| Compound | Space group | Method | Remark | Energy of formation [eV/atom] |
|---|---|---|---|---|
| orthorhombic Ga2B2N3As | Imm2, orthorhombic | r2SCAN meta-GGA | doubtful: it includes the strain energy of another functional's geometry | -0.06 |
| scheelite scandium vanadate | - | DFT (PBEsol) | - | -2.95 |